Simulation summary

Task: estimate the r2SCAN result for Mn9Al [Pmc21].
Answer: density 5.94 g/cm^3, decomposition energy ΔEd (compound minus competing phases) 52 meV per atom, cohesive energy Ec 3.28 eV/atom and DOS at the Fermi level 0.60 per eV per atom

Task: estimate the r²SCAN+rVV10 result for K2Cd3Cl8 [R-3m].
Answer: density 3.14 g/cm^3, decomposition energy ΔEd (compound minus competing phases) 27 meV per atom and cohesive energy Ec 2.96 eV/atom

Task: estimate the r²SCAN+U result for Ag2Fe3O2F7 [Ima2].
Answer: density 5.10 g/cm^3 and decomposition energy ΔEd (compound minus competing phases) 62 meV per atom

Q: What does PBE give for KWF7 [R3m]?
A: The density is 2.38 g/cm^3, the decomposition energy ΔEd (compound minus competing phases) is -33 meV per atom and the cohesive energy Ec is 4.69 eV/atom.

Q: What does r²SCAN+U+rVV10 give for Ti2VO6 [C2/m]?
A: The density is 4.20 g/cm^3 and the decomposition energy ΔEd (compound minus competing phases) is 50 meV per atom.

Task: estimate the r2SCAN result for NbVSi [I4/mmm].
Answer: density 6.47 g/cm^3, cohesive energy Ec 5.92 eV/atom and DOS at the Fermi level 0.57 per eV per atom

Q: What does PBE give for Eu2Si4N7 [F-43m]?
A: The density is 5.33 g/cm^3, the decomposition energy ΔEd (compound minus competing phases) is 106 meV per atom, the cohesive energy Ec is 5.56 eV/atom and the DOS at the Fermi level is 0.90 per eV per atom.

Task: estimate the PBE result for Ba2ScUO6 [Fm-3m].
Answer: density 6.93 g/cm^3, decomposition energy ΔEd (compound minus competing phases) -61 meV per atom and cohesive energy Ec 6.54 eV/atom

Q: What does r2SCAN give for Fe3VO6 [Pna21]?
A: The density is 4.97 g/cm^3, the decomposition energy ΔEd (compound minus competing phases) is 33 meV per atom and the cohesive energy Ec is 5.48 eV/atom.

Task: estimate the r²SCAN+rVV10 result for K5InTe4 [I-4].
Answer: density 3.06 g/cm^3 and cohesive energy Ec 2.78 eV/atom

Q: What does r2SCAN give for CaWO4 (calcium wolframate) [P2/c]?
A: The density is 6.26 g/cm^3, the decomposition energy ΔEd (compound minus competing phases) is 32 meV per atom and the cohesive energy Ec is 6.41 eV/atom.
Measurements on CaWO4 (scheelite, I41/a) find a density of 6.1 g/cm³ (synthetic).

Task: estimate the r2SCAN result for CdFeMo2O8 [I-4].
Answer: density 5.79 g/cm^3, decomposition energy ΔEd (compound minus competing phases) 69 meV per atom and cohesive energy Ec 5.18 eV/atom

Task: estimate the r2SCAN result for Ca2Ir2Ge [C2/c] (spin-restricted).
Answer: density 8.60 g/cm^3, cohesive energy Ec 5.17 eV/atom and DOS at the Fermi level 0.18 per eV per atom

Q: What does r2SCAN give for LuFe2Si2 [Pbcm]?
A: The density is 8.18 g/cm^3, the decomposition energy ΔEd (compound minus competing phases) is 53 meV per atom and the cohesive energy Ec is 5.11 eV/atom.

Task: estimate the r²SCAN+rVV10 result for Cs3PtI [Pm-3m].
Answer: density 4.54 g/cm^3, decomposition energy ΔEd (compound minus competing phases) 138 meV per atom and cohesive energy Ec 2.63 eV/atom

Q: What does r2SCAN give for IrVO4 [Cmcm]?
A: The density is 6.89 g/cm^3, the decomposition energy ΔEd (compound minus competing phases) is 42 meV per atom and the cohesive energy Ec is 5.62 eV/atom.

Q: What does r²SCAN+D4 give for CH3PCl3 [P1]?
A: The density is 1.67 g/cm^3.

Q: What does r²SCAN+rVV10 give for beta-nickel(III) oxide hydroxide?
A: The density is 4.65 g/cm^3, the decomposition energy ΔEd (compound minus competing phases) is 26 meV per atom and the cohesive energy Ec is 4.33 eV/atom.
Experiment gives NiO(OH) (β) a density of 4.62 g/cm³ (powder, X-ray diffraction).

Q: What does PBE give for RbLiZrF6 [F-43m]?
A: The density is 3.33 g/cm^3 and the cohesive energy Ec is 5.11 eV/atom.

Task: estimate the r2SCAN result for Lu3CdN [Pm-3m].
Answer: density 10.62 g/cm^3, decomposition energy ΔEd (compound minus competing phases) -42 meV per atom, cohesive energy Ec 4.77 eV/atom and DOS at the Fermi level 0.14 per eV per atom

Q: What does r²SCAN+rVV10 give for BeCN2 [P3221]?
A: The density is 2.40 g/cm^3, the decomposition energy ΔEd (compound minus competing phases) is 298 meV per atom and the cohesive energy Ec is 5.65 eV/atom.

Task: estimate the PBE result for CsAuSe [Cmcm].
Answer: density 5.74 g/cm^3, decomposition energy ΔEd (compound minus competing phases) -21 meV per atom and cohesive energy Ec 2.92 eV/atom

Task: estimate the PBE result for TlBi2Cl7 [Cmcm].
Answer: density 3.76 g/cm^3, decomposition energy ΔEd (compound minus competing phases) 32 meV per atom and cohesive energy Ec 2.73 eV/atom

Q: What does r2SCAN give for Cr2Be3Si [P63/mmc] (no spin)?
A: The density is 4.71 g/cm^3, the cohesive energy Ec is 4.02 eV/atom and the DOS at the Fermi level is 0.48 per eV per atom.